Simulation summary

- Ni3Be2Zn2 (space group I4/mmm): r2SCAN, for its lowest face surface energy 1.04 J/m^2, work function 4.29 eV
- Zr₆CuSn₂ (space group #189): r2SCAN+rVV10, for its lowest face surface energy 1.85 J/m^2, work function 4.10 eV
- theta-TaN (space group #187): r2SCAN, for its lowest face surface energy 3.08 J/m^2, work function 5.48 eV [measured: TaN (phase not stated): work function = 4.3 eV (film, approximate, gate metal)]